First-principles data

PdCoSi4 [P4/mmm], Au substituting for Pd, 1 in 4 by DFT-PBE -> DOS near EF (about ±0.4 eV) 0.234 states/eV per atom